Simulation summary

1. indium antimonide, Sr replacing In, 1 out of 16: r2SCAN cell parameter a 6.607 Å, mean dopant–neighbour distance over the 4 closest atoms 3.146 Å, atomic volume change ΔΩ/Ω0 2.333 %
2. (101)-oriented tetragonal Al4GaY5 surface (P4/mmm), 10.5 Å thick film: PBEsol workfunction 3.46 eV
3. orthorhombic C5Si4Ti (Imm2), Ge replacing C (next to 4 Si), 1 out of 25: LDA (remark: doubtful: it includes the strain energy of another functional's geometry) substitution energy 2.98 eV
4. Al5P3As2, (010) film, about 8 Å thick ({110} on the underlying cubic axes), with N for the outermost As: PBEsol computed E_gap 1.30 eV
5. tetragonal AsCa2NZn (P4/mmm), Sb replacing As, 1 out of 6: r2SCAN density of states N(E) averaged over approximately EF ± 0.4 eV 0.095 states/eV per atom
6. Ta2SnO6 (C2/m), (010) surface, 7.7 Å film: HISS ionization potential (IP) 6.53 eV
7. orthorhombic HgMg2S3 (Fdd2): HSE12 computed Eg^dir 3.103 eV
8. tetragonal BaMg2Si2 (I4/mmm), Li replacing Mg, 1 out of 10: r2SCAN substitution energy -0.08 eV
9. (001)-oriented monoclinic AgCr2S4 surface (C2/m), 10.5 Å thick film: PBEsol γ_surf 0.86 J/m²
10. trigonal HfN6NbZr4 (P3m1), P replacing N (site 6 of 6), 1 out of 18: TM (remark: doubtful: it includes the strain energy of another functional's geometry) substitution energy 2.53 eV
11. (010)-oriented orthorhombic Co6CuNi3 surface (Amm2), 12.3 Å thick film: HSEsol (remark: doubtful: the run may have ended in a false, metastable or unconverged electronic or spin state) workfunction 4.29 eV
12. NiCu (I41/amd), (001) surface, 8.7 Å film: PBEsol+DMFT largest paramagnetic-state d-shell local moment at long times 0.700 μ_B, largest unscreened (instantaneous) d-shell local moment 1.019 μ_B, mass enhancement m*/m 4.235
13. scheelite calcium tungstate, Mn replacing Ca, 1 out of 8: r2SCAN net spin magnetization integrated over the cell 5 μ_B, highest spin moment of any atom 4.551 μ_B
14. rhombohedral LiS2Sb (R-3), neutral S vacancy defect (5-fold site), 48 atoms per supercell, pure elements as reference: PBEsol formation enthalpy 1.55 eV
15. tetragonal Cu2Sn (P4/nmm), Ge replacing Sn, 1 out of 8: PBEsol density of states N(E) averaged over approximately EF ± 0.4 eV 0.316 states/eV per atom
16. tetragonal BiPd12SbY2 (I4/mmm): r2SCAN density of states N(E) averaged over approximately EF ± 0.4 eV 0.423 states/eV per atom, ΔE_mix vs. P4/mmm YPd6Sb and P4/mmm YPd6Bi 0.044 meV per atom